Calculated properties

Sr3HfTi2O9 in P4/mmm, +2.4% uniaxial strain along [001]
functional: DFT-PBE
computed electronic band gap: 1.8 eV

IrCu in Pm-3m, cubic
functional: DFT-PBEsol
volume per atom: 13 Å³ per atom

ordered AlP0.5As0.5 in P3m1, trigonal
functional: r2SCAN+rVV10
me*: 0.32 m_0

Fe2Ni in I4/mmm
functional: DFT-PBE
remark: doubtful
spin polarization P close to the Fermi level: -39.76 %

B2 NbRu
functional: rSCAN
density of states within about 0.2 eV of the Fermi energy: 1.535 states/eV per atom
avg. Fermi velocity vF: 3.191 10⁵ m/s

Ga3P2As in Cm, monoclinic
functional: DFT-r2SCAN
me*: 0.18 m_0

TlInSSe in P4/mmm, tetragonal, under an applied pressure of 1 GPa
functional: DFT-PBEsol
volume per atom: 24 Å³ per atom

Hf2NiCu in Amm2, orthorhombic, (010) plane strained biaxially by +0.8%
functional: DFT-PBEsol
remark: doubtful
mean in-plane stress (negative in compression): 1.590 GPa

TiAlN2 in P-4m2, tetragonal
functional: SevenNet-l3i5 (machine-learned potential)
ΔHf: -1.3 eV/atom

ordered W0.5Mo0.5C in P6_3/mmc, hexagonal, (0001) plane strained biaxially by +0.75%
functional: DFT-PBEsol
volume per atom: 10 Å³ per atom

TiNbN2 in P4/mmm, +0.8% biaxial strain in the (110) plane
functional: CHGNet 0.3.0 (machine-learned potential)
strain energy: 1.051 meV atom⁻¹
mean in-plane stress (negative in compression): 2.137 GPa

Na2LiCo3O6 in C2/m, monoclinic, (001) plane strained biaxially by -3%
functional: PET-OMat-S (machine-learned potential)
strain energy: 13.12 meV atom⁻¹
mean in-plane stress (negative in compression): -7.944 GPa

AlAsO4 in P3_121, trigonal
functional: DFT-PBEsol
remark: doubtful: it includes the strain energy of another functional's geometry
ΔHf: -2.0 eV/atom
observed: formation enthalpy = -1431.1 kJ/mol (298.15 K)

BaSrBi6 in P4/mmm, -2% uniaxial strain along [100]
functional: DFT-PBEsol
volume per atom: 32 Å³ per atom

ordered Al0.625Ga0.375Te0.5Se0.5, 2D sheet
functional: DFT-PBEsol
computed electronic band gap: 1.2 eV

Ag2Cu7Sn3 in P3m1, trigonal
functional: DFT-PBE
density of states within about 0.4 eV of the Fermi energy: 0.234 states/eV per atom